Computed values

When a Zn atom (bonded to 5 O at 2.00 to 2.27 Å) (the lower in coupling of 2 such) in InGaZnO4 (amorphous, low density, 5.24 g/cm³) (defect-free, quenched sample 6) is calculated with LAK on r2SCAN geometries (remark: such values missed their lab check; a learned potential made the glass), the quadrupole coupling C_Q of ⁶⁷Zn is -10.9 MHz.